Calculated properties

[r²SCAN] AlGd in Cmcm, #63: magnetic moment = 0.0 μB/atom
[VASP (PBE, initial state)] H3C–Si–O–Si–F surface dimer: O 1s shift = -0.27 eV, Si 2p shift of the left atom = 0.42 eV
[PET-MAD, by classical dynamics] BaO3Pb in Pnma, #62, element: O, temperature: 1200, vacancies: 2: log10 of O's tracer diffusion coefficient (or its upper limit) at 1200 K with 2% of its sites empty, in dynamics under a universal potential = -6.62 cm²/s, log10 of O's ionic conductivity (or its upper limit) at 1200 K with 2% of its sites empty, in dynamics under a universal potential = -1.16 S/cm, activation energy of O's diffusion with 2% of its sites empty, in dynamics under a universal potential = 0.62 eV
[our DFT code (PBE-D3)] HF with added CF₃CO₂H (10000 Pa, 210 °C) (remark: the pressure is the additive's, beside 1,000 Pa of HF): helper's share of the nitride's rate = 0.98, helper's saddle energy on oxide = 0.03 eV, log10 of the nitride's etch rate in nm/min = 1.12, log10 of the selectivity for nitride = 5.29
[VASP (PBEsol, Makov-Payne)] three-coordinated O vacancy next to the Sn dopant in HfO2 (Δμ(O) = −4 eV): depth of the first electron = 1.80 eV, optical depth of the first electron = 3.15 eV, correlation energy U = -0.512 eV, binding energy = 0.393 eV
[r²SCAN+rVV10] chalcopyrite MgSiP2 in I-42d, (211) surface (remark: may be polar): surface energy = 1.3 J/m2
[r²SCAN+rVV10] F6PbSnSr in Cmcm, #63: formation energy = -3.1 eV/atom
[HSE06+D3] BiLiO2 in P4/nmm, #129: calculated band gap = 1.6 eV
[DD-r²SCANH with spin-orbit coupling] LuMoO4Cl in P-1: calculated band gap = 5.3 eV
[G0W0 with the Bethe-Salpeter equation (from r²SCAN)] Cs3F2O6TlV2 in P-3m1, #164: calculated optical gap by G0W0 and the Bethe-Salpeter equation = 3.74 eV, energy of the lowest direct exciton by G0W0 and the Bethe-Salpeter equation = 3.77 eV, calculated binding energy of the exciton that the optical gap counts = 2.43 eV
[VASP (PBE, initial state)] HO–Si–NH–Si(O)(O)–OH dimer configuration (strain = +0.5%): O 1s shift = -0.56 eV, Si 2p shift of the right atom = 1.62 eV
[r²SCAN] M'-O4TaY: electron self-trapping energy = 0.49 eV, depth of the self-trapped electron's level = 1.39 eV, depth of the level of an electron self-trapped on Ta = 1.39 eV
[VASP (PBEsol)] phosphorus-doped SiC (dopant concentration 1.2×10¹⁶/cm³, strain +0.44%) (remark: the next with an even envelope): splitting to the next level = 32.2 meV
[r²SCAN] Ru2Sm in Fd-3m, #227 (remark: 4f moments left out; the magnetic order is undecided): largest atomic moment = 0.22 μB, magnetisation = 0.08 T, size of the spin polarisation at Fermi level = 44 %, lead of parallel spins over the best other order = 4 meV per magnetic atom
[our DFT code (PBE)] Pt on P-terminated GaP(110): electron barrier = 1.04 eV, log10 of the density of mid-gap states = 13.87 per eV and cm², work of separation = 1.29 J/m²
[r²SCAN] ClNd2O2P in P2_1/m, #11: density = 5.57 g/cm³, energy above competing phases = 52 meV/atom
[PBEsol] Ir2RhSe2Te4 in C2/m, #12: formation energy = -0.4 eV/atom
[r²SCAN+rVV10] CdCs2S2 in Ibam, #72, neutral Cd vacancy: change of the net moment by a vacancy = 0.00 μB
[HSE06] GeS4Zn2 in I-4, #82: calculated least direct gap = 3.15 eV
[PBE] L21 AlNi2Zr: volume = 14 Å³/atom
[HSE06+D3] BrClHf in P-3m1, #164: volume = 21 Å³/atom
[VASP (PBEsol with hybrid band edges)] GaP–GaAs alloy (25% GaAs) doped with Be to 10^18.9 cm⁻³, grown at 800 °C, anion share 0.4 and a hydrogen partial pressure of 10^−1 bar, with a post-growth anneal at 475 °C: log10 of the holes per cm³ = 18.88, log10 of the solubility per cm³ = 19.76, supersaturation = -0.200 eV
[vdW-DF-cx] RhTeI in P3m1: magnetic moment = 0.0 μB/atom
[r²SCAN] Ru: the Ru(0001) surface with 1 Cu, 1 O and 1 H added, structure 76e4b6: energy from the start = -2.04 eV
[r²SCAN] olivine LiMgO4P: formation energy = -2.8 eV/atom
[r²SCAN] GaIrLu in Pnma, #62: volume = 18 Å³/atom
[r²SCAN+rVV10] Cs2In3Pd4 (0001) in P-3m1, #164: surface energy = 0.1 J/m2
[PBE bands corrected to HSE06 with PBE electron-phonon scattering, in an energy-diffusion equation] zb-Al3GaN4 layer (thickness d = 10 µm, doping N = 2 × 10¹⁵ cm⁻³): field at which electrons ionise 10⁴ times per cm = 3.71 MV/cm
[r²SCAN+rVV10] B2 PtTi: formation energy = -0.8 eV/atom
[DD-r²SCANH] F9K4O4PTi2 in P2_1/c, #14: calculated band gap = 7.8 eV
[VASP (PBEsol)] zinc-doped CuInSe2 with a dopant concentration of 10^20.7 cm⁻³, annealed at 400 °C after growth at 550 °C, an anion share of 1, a copper share of 1 and a hydrogen partial pressure of 10^−2 bar (remark: a lower limit): log10 of the solubility per cm³ = 21.50
[r²SCAN] O4Sn2Ti in P4_2/mbc, #135: volume = 15 Å³/atom